Simulation summary

Formula, Space group, Functional, Magnetic moment [μB/atom]
cubic ZnNi₃N, Pm-3m, PBE, 0.00
tetragonal LiNaSe, P4/nmm, r²SCAN, 0.00
tetragonal FeSr₂O₃Br, P4/nmm, r²SCAN, 0.00
Y3Ir2Pt2Ga4, Immm, PBE, 0.00